La3Ni4Sn4 (space group Immm) was studied in r2SCAN meta-GGA, where its maximum ρλ over the transport axes equals 36.7 ×10⁻¹⁶ Ω m².
Sc2ZnIn intermetallic (space group P4/mmm) was studied in r2SCAN meta-GGA, where its maximum ρλ over the transport axes equals 19.5 ×10⁻¹⁶ Ω m².
MnPt5Bi (space group P4/mmm) was studied in r2SCAN meta-GGA, where its maximum ρλ over the transport axes equals 15.5 ×10⁻¹⁶ Ω m² and its spin polarisation of the current equals 36 %.
Within r2SCAN meta-GGA, Pt2ZnAl intermetallic (space group I4/mmm) is found to have a maximum ρλ over the transport axes of 16.8 ×10⁻¹⁶ Ω m².
YCu9In2 (space group R-3m) was studied in r2SCAN meta-GGA, where its maximum ρλ over the transport axes equals 15.0 ×10⁻¹⁶ Ω m².
Cu2SeS (space group I-42d) was studied in r2SCAN meta-GGA, where its maximum ρλ over the transport axes equals 10.6 ×10⁻¹⁶ Ω m².
Within r2SCAN meta-GGA, Y2ZrAg intermetallic (space group P4/mmm) is found to have a maximum ρλ over the transport axes of 19.3 ×10⁻¹⁶ Ω m².
Ca2MgRh2Sn3 intermetallic (space group Cm) was studied in r2SCAN meta-GGA, where its maximum ρλ over the transport axes equals 26.4 ×10⁻¹⁶ Ω m².
NiRuP6 (space group C2/m) was studied in r2SCAN meta-GGA, where its maximum ρλ over the transport axes equals 295 ×10⁻¹⁶ Ω m².
Within r2SCAN meta-GGA, Nb3Mo4 intermetallic (space group I4/mmm) is found to have a maximum ρλ over the transport axes of 8.81 ×10⁻¹⁶ Ω m².
Within r2SCAN meta-GGA, SrCaSi3 (space group Cmcm) is found to have a maximum ρλ over the transport axes of 74.0 ×10⁻¹⁶ Ω m².
CaCu2In5 intermetallic (space group Immm) was studied in r2SCAN meta-GGA, where its maximum ρλ over the transport axes equals 22.8 ×10⁻¹⁶ Ω m².
Pa2CH2 (space group P-3m1) was studied in r2SCAN meta-GGA, where its maximum ρλ over the transport axes equals 21.2 ×10⁻¹⁶ Ω m².
Within r2SCAN meta-GGA, V15Au intermetallic (space group Pmmm) is found to have a maximum ρλ over the transport axes of 21.3 ×10⁻¹⁶ Ω m² and a spin polarisation of the current of -3 %.
the lanthanum scandium palladium silicide La2ScPd4Si3 (space group P-4m2) was studied in r2SCAN meta-GGA, where its maximum ρλ over the transport axes equals 31.8 ×10⁻¹⁶ Ω m².
the magnesium palladium phosphide MgPd3P2 (space group C2/m) was studied in r2SCAN meta-GGA, where its maximum ρλ over the transport axes equals 46.7 ×10⁻¹⁶ Ω m².